Calculated properties

1. TaLi2AsO6 (R-3, rhombohedral): GGA-PBE compression modulus 161 GPa
2. diamond-cubic Ge (Fd-3m, cubic): PET-OMat-S (machine-learned potential) compression modulus 56 GPa; vs lab value: bulk modulus = 75 GPa (diamond, single crystal, adiabatic)